First-principles data

compound & symmetry & case & functional & remark & result \\
\hline
Bi1 Cl6 Li2 Rb1 (11$\bar{2}$0) surface & No. 148 & slab thickness = 9.9 Å & EV93 & doubtful: the cell's symmetry or starting geometry may have kept it from a lower structure & theoretical E$_{g}$^dir 3.469 eV \\
ZrMn3In6 & Pm & - & r2SCAN & - & cell volume per atom 20.6 Å³ per atom \\
Al2 Ga1 P2 Sb1 & No. 44 & Sn$_{Sb}$, 1 out of 5 & HSE06 & - & theoretical widest DOS gap near the Fermi level E$_{F}$ 1.018 eV; theoretical energy gap between occupied and unoccupied states 0.000 eV \\
rubidium manganese trichloride & No. 127 & - & PBEsol & not the ground state; doubtful & effective mass of electrons 1.16 m0 \\
Mn3 Na1 O6 & No. 12 & - & r2SCAN & - & maximum atom-resolved spin moment 2.549 μ_B \\
Ba1 Ge6 Ir4 (001) surface & No. 121 & slab thickness = 9.0 Å & r2SCAN & - & mean nearest-neighbor separation 2.524 Å; vertical distance between the film's topmost and bottommost nuclei 8.238 Å; minimum interatomic distance 2.374 Å \\
C1 Ge1 Si4 & No. 44 & C$_{Si}^{×}$ (next to 1 Ge and 3 Si), 30-atom host supercell, chemical potentials taken from the elemental phases & MACE-MPA-0 (machine-learned potential) & - & defect formation energy 0.79 eV \\
Ag1 Ca1 Zn4 & No. 216 & Sc$_{Ca}$, 1 out of 4 & WC & doubtful: it includes the strain energy of another functional's geometry & energy of substitution -0.13 eV \\
I1 La1 O4 Y2 & No. 123 & - & r2SCAN & - & cell volume per atom 19.2 Å³ per atom \\
Ca2Au4Zn3Ga & C222 & Ni substituting for Au (site 3 of 3), 1 in 12 & r2SCAN & - & N(E) within ~0.4 eV of E$_{F}$ 0.403 states/eV per atom \\
Mg2 O8 Sn5 Zn1 & No. 25 & In$_{Mg}$ (site 2 of 2), 1 out of 4 & vdW-DF2 & doubtful & net spin magnetic moment per cell 0.000 μ_B; maximum atom-resolved spin moment 0.000 μ_B \\
Ba3SiS4O & R3m & - & SevenNet-0+D3(BJ) (machine-learned potential) & - & formation energy from the elements -2.04 eV/atom \\
Cr1 Cs1 Te2 (11$\bar{2}$0) surface & No. 166 & slab thickness = 6.2 Å & PBEsol & - & net spin moment 0.75 μB per atom \\
MgYSn2 & I-42m & neutral Sn vacancy (10-fold site), 32-atom cell & HSE06 & - & N(E) within ~0.4 eV of E$_{F}$ 0.289 states/eV per atom \\
Ni5 P1 Pt6 & No. 71 & - & MACE-MPA-0 (machine-learned potential) & - & compression modulus 212 GPa \\
Mg3Te2Se & Immm & - & PET-OMat-S (machine-learned potential) & - & cell volume per atom 24.7 Å³ per atom \\